Computed values

formula & symmetry & functional & calculated E$_{g}$ [eV] \\
\hline
monoclinic HfUNa$_{2}$Se$_{4}$ & P2/m & HSE06 & 0.00 \\